1. Zn9PdRh2 in P4/mmm, #123: r²SCAN mean Bader charge (Rh) -0.68 e, mean Bader charge (Pd) -0.63 e, mean Bader charge (Zn) 0.22 e
2. BiCrP2O8 in P-3m1, #164: r2SCAN+U mean Bader charge (Bi) 2.15 e, mean Bader charge (Cr) 2.03 e, mean Bader charge (P) 3.90 e, mean Bader charge (O) -1.50 e
3. Ba3Pt2In in P21/c: r²SCAN mean Bader charge (Ba) 1.15 e, mean Bader charge (Pt) -1.65 e, mean Bader charge (In) -0.13 e
4. K2AuHF6 in P-1, #2: r²SCAN mean Bader charge (K) 0.91 e, mean Bader charge (Au) 1.54 e, mean Bader charge (H) 0.73 e, mean Bader charge (F) -0.68 e